Simulation summary

Formula  Space group  System  Theory  Remark  Result
GaAl4As5  No. 44  (100) surface, 4.0 Å film  DFT (r2SCAN)  -  electron affinity 3.6 eV
Heusler MnCo2Ge  -  (110) surface, 8.0 Å film  DFT (PBEsol)  -  density of states within about 0.2 eV of the Fermi level 0.721 states/eV per atom; spin polarisation near the Fermi level 19.12 %; largest spin moment on one atom 3.409 μB
BaNiS2  No. 129  (100) surface, 6.5 Å film  DFT (PBEsol)  doubtful  density of states within about 0.2 eV of the Fermi level 0.716 states/eV per atom
VCoSi  No. 216  Co_V^×, 24-atom cell, from the pure elements  SevenNet-l3i5 (machine-learned potential)  -  formation energy 1.1 eV
MgZn3O4  No. 221  -  DFT (PBE)  doubtful: it includes the strain energy of another functional's geometry  energy of mixing from MgO and ZnO in the Fm-3m structure -5.006 meV/atom
LaNiZnSi  No. 65  (100) surface, 4.2 Å film  DFT (PBE)  -  mean distance to the nearest neighbour 2.510 Å; distance between the film's outermost nuclei 3.460 Å; shortest distance between two atoms 2.298 Å
Nowotny–Juza lithium zinc nitride  -  Mg_Li, 1 in 16  SevenNet-l3i5 (machine-learned potential)  -  substitution energy 0.1 eV
RhAuPb4  No. 97  (100) surface, 7.0 Å film  DFT-LDA  doubtful: it includes the strain energy of another functional's geometry  surface energy 0.7 J/m2
Mg3Zn2O5  R-3m  neutral Mg vacancy (site 1 of 2), 40-atom cell  PBE+D3(BJ)  doubtful  computed widest gap near the Fermi level 2.752 eV
SnSi2Ge3  I-4m2  neutral Ge vacancy (next to 4 Si), 54-atom cell  DFT (PBEsol)  -  mean outward shift of the defect site's first shell of neighbours -0.243 Å; largest shift of a host atom 0.265 Å
Nb2S5  No. 59  (010) surface, 15.1 Å film  DFT-LDA  -  surface energy 0.6 J/m2
Ga5AlN6  P3m1  C substituting for N (site 5 of 6), 1 in 24  DFT (PBEsol)  -  lattice constant a 3.174 Å; lattice constant c 15.53 Å; mean distance from the doped site to its 4 nearest neighbours 1.958 Å; change in volume per atom 0.652 %